Simulation summary

crystal, system, functional, remark, net Mo growth per cycle (200 °C) [atoms/nm²]
"thermal ALD of Mo on Mo(110) from MoHCp(CO)3, then HCOOH", "doses: 10 Pa for 2 s then 100 Pa for 10 s, with 5 s purges", a mean-field microkinetic model on rev-vdW-DF2 (worse than guessing on published processes), "this model missed its lab check; the model has no sink for the precursor's carbon, so any that stays limits growth; saturation is unsure, as dense layers rebuild the surface; no growth of Mo, with solid MoO2 favoured; that may be false, as this functional puts deposition too far uphill", 0.014